{"formula": "In2Al5P3Sb4", "sg": "#160", "xc": "SG4", "enthalpy of formation [eV per atom]": -0.10}
{"formula": "ZnBr2", "sg": "#122", "measured": "ZnBr2 (I41/acd): formation enthalpy = -328 kJ/mol (298 K)", "xc": "hybrid DFT (HSE06)", "enthalpy of formation [eV per atom]": -1.10}
{"formula": "ordered In0.8Ga0.2As", "sg": "#119", "xc": "r²SCAN+D3(BJ)-ATM", "remark": "doubtful: it includes the strain energy of another functional's geometry", "enthalpy of formation [eV per atom]": -0.37}
{"formula": "TiPtGe2", "sg": "#26", "xc": "DFT-PBEsol", "enthalpy of formation [eV per atom]": -0.50}
{"formula": "NbTe4", "sg": "#124", "xc": "DFT (LDA)", "remark": "doubtful: it includes the strain energy of another functional's geometry", "enthalpy of formation [eV per atom]": -0.32}
{"formula": "SnTe5", "sg": "#10", "xc": "DFT-PBEsol", "enthalpy of formation [eV per atom]": -0.07}
{"formula": "A15 W3Si", "xc": "hybrid DFT (HSE06)", "enthalpy of formation [eV per atom]": -0.04}
{"formula": "Heusler ScPd2Al", "sg": "Fm-3m", "xc": "r²SCAN-L", "remark": "doubtful: it includes the strain energy of another functional's geometry", "enthalpy of formation [eV per atom]": -0.90}